formula & case & method & remark & distance between the attacked Si and the F of the molecule [Å] \\
\hline
SiO$_{2}$ (amorphous, Si:OH = 6:1, model formula Si$_{36}$O$_{75}$H$_{6}$) & reaction Si-OH + HF → Si-F + H2O of one molecule with one Si-OH bond, at one 1.62 Å bond picked for a low transition state, with the attacked Si bonded to 4 O, and the leaving O to 1 H and 1 Si at an angle of 118° to the bond, in the product & r2SCAN+rVV10 & the glass is a bond-switching model & 1.59 \\